Calculated properties

Crystal, System, Functional, Remark, Log10 of the forward rate constant in s⁻¹ (200 °C), Log10 of the forward rate constant in s⁻¹ (300 °C), Log10 of the forward rate constant in s⁻¹ (400 °C), "Log10 of the reaction probability per collision from the gas (300 °C, if the layer doesn't block it)"
reaction Rh(hfac)(CO)2* → Rh(CO)2* + hfac* on Rh(211) precovered with 5.6 CO per nm², "1.78 nm² cell, hfac: hexafluoroacetylacetonate", harmonic transition-state theory on optB88-vdW//rev-vdW-DF2, "the same calculation in rev-vdW-DF2 missed its lab check on clean surfaces' barriers; the barrier may be too high, as the path starts above the reactants' lowest state; DFT didn't follow the whole path; may be too fast, as any rise to the separated fragments isn't counted", -0.8, 1.7, 3.4, 0.0
elementary step Ir(MeNC(Me)NMe)(CO)2* → Ir(CH3NC(CH3)NCH2)(CO)2* + H* on a C2H5-precovered (5.0 nm⁻²) Ir(111) slab, "1.61 nm² cell, Me-amd: N,N'-dimethylacetamidinate", harmonic transition-state theory on rev-vdW-DF2, "this method missed its lab check on clean surfaces' barriers; may be too fast, as any rise to the separated fragments isn't counted", 4.9, 6.4, 7.5, -4.0